Task: estimate the DFT (r2SCAN) result for ordered Sr0.75Ca0.25Mg2 [R3m].
Answer: formation energy per atom -0.1 eV per atom

Task: estimate the DFT (r2SCAN) result for the Ta-Nb-Ir compound TaNb2Ir [Ama2].
Answer: worst-axis ρ0λ 16.2 ×10⁻¹⁶ Ω m²

Task: estimate the r2SCAN+rVV10 result for the rubidium magnesium aluminum chloride RbMgAlCl6 [P-31c].
Answer: Cl-site Vzz 9.30 ×10²¹ V/m², electric field gradient asymmetry η at the chlorine nucleus 0.79, magnitude of the Cl quadrupole coupling constant 18.4 MHz and highest ν_NQR(Cl) 10.1 MHz

Task: estimate the DFT (r2SCAN) result for the Sr-Cu-Zn-Ga compound SrCuZnGa2 [I-4m2].
Answer: DOS at the Fermi level 0.43 per eV per atom